Task: estimate the r2SCAN-D4//ωB97X-D3(BJ) result for the gas-phase dissociation SiH3(OMe) → SiH2(OMe) + H (remark: not checked against measurements).
Answer: bond dissociation energy at 0 K 3.72 eV

Q: What does ωB97M-V//ωB97X-D3(BJ) give for the gas-phase dissociation ZnEt(NHtBu) → Zn(NHtBu) + C2H5 (remark: not checked against measurements)?
A: The bond dissociation energy at 0 K is 3.01 eV.